DFT results

According to DFT-HSE06, Si-site Ni in zinc-blende SiGe (ordered alloy, ground-state structure in each charge state) (remark: the same atoms are lower as another defect; the spin is unsure; a charge isn't stable at this strain; not checked against measurements) has a (+1/0) transition level above the valence band maximum under +2% biaxial (001) in-plane strain, for the lowest-energy orientation of -0.173 eV.
At the DFT-HSE06 level, Ga-site Ta in GaP (lowest-energy configuration for each charge state) (remark: the spin is unsure; a charge isn't stable at this strain; not checked against measurements) shows a (0/-1) transition level above the valence band maximum under +2% biaxial (001) in-plane strain, for the lowest-energy orientation of 1.995 eV.